DFT results

| Formula | Symmetry | Case | Theory | Remark | Result |
|---|---|---|---|---|---|
| SrCu₂O₃ | Cmmm | hydrogen substitutional on oxygen (6-fold site), 1 in 18 | DFT-HSE06 | doubtful: the cell isn't fully relaxed | density of states within about 0.4 eV of the Fermi energy 0.237 states/eV per atom |
| BaTaO₃ | Pm-3m | - | DFT (LDA) | - | density of states within about 0.4 eV of the Fermi energy 0.221 states/eV per atom; Hill-averaged shear modulus GH 102.7 GPa; isotropic Young's modulus in the Voigt–Reuss–Hill (VRH) scheme 264.9 GPa; C11 414.1 GPa; C12 108.3 GPa; C44 78.28 GPa |
| Zr₃PtPd₂Zn₃ | P31m | - | LAK | - | density of states within about 0.4 eV of the Fermi energy 0.648 states/eV per atom |
| Ta₃NbS₈ | R-3m | - | HSE06+D3(BJ) | - | density of states within about 0.4 eV of the Fermi energy 0.403 states/eV per atom |
| Sr3Sn4Sb | I4/mcm | neutral Sb-on-Sn antisite, 32-atom cell | SCAN+rVV10 | - | density of states within about 0.4 eV of the Fermi energy 0.431 states/eV per atom |
| La₆RuNi₄Al₃Sn | P-6m2 | neutral ruthenium antisite on the aluminum site, 30-atom cell | SG4 | doubtful: the average over energy may be far from the value at the Fermi level itself, and can even change the other way | density of states within about 0.4 eV of the Fermi energy 0.860 states/eV per atom |
| MoSi2-type Cr₂Al | - | tungsten substitutional on chromium, 1 in 18 | DFT-PBEsol | - | density of states within about 0.4 eV of the Fermi energy 0.776 states/eV per atom |
| SnGe₃ | R3m | - | DFT-r2SCAN | - | density of states within about 0.4 eV of the Fermi energy 0.055 states/eV per atom |
| Ba₅Ga₅Si | P-6m2 | tin substitutional on silicon, 1 in 4 | DFT-r2SCAN | doubtful | density of states within about 0.4 eV of the Fermi energy 0.333 states/eV per atom |
| Ba₂IrGaN | P4/mmm | - | HSE12s | - | density of states within about 0.4 eV of the Fermi energy 0.522 states/eV per atom |
| Ta2WMoC4 | P3m1 | neutral Ta-on-W antisite, 32-atom cell | DFT-HSE06 | - | density of states within about 0.4 eV of the Fermi energy 0.414 states/eV per atom |
| Ti2Ni2Al | P4/mbm | Ag substituting for Ni, 1 in 12 | HSE12s | - | density of states within about 0.4 eV of the Fermi energy 0.473 states/eV per atom |
| Ti₃Fe | C2/m | - | vdW-DF | - | density of states within about 0.4 eV of the Fermi energy 1.044 states/eV per atom |
| Sr9Al8SnSi18 | C2/m | far pair | r2SCAN+SOC | - | density of states within about 0.4 eV of the Fermi energy 0.187 states/eV per atom |
| Mn₂CoGa | F-43m | platinum substitutional on cobalt, 1 in 8 | DFT-r2SCAN | - | density of states within about 0.4 eV of the Fermi energy 0.356 states/eV per atom; spin polarisation in the vicinity of the Fermi level 12.66 %; total spin magnetic moment of the cell 65 Bohr magnetons; highest spin moment of any atom 3.773 Bohr magnetons |
| Zr₁₀Ta₂AsN₁₁ | P1 | - | DFT-PBEsol | - | density of states within about 0.4 eV of the Fermi energy 0.331 states/eV per atom |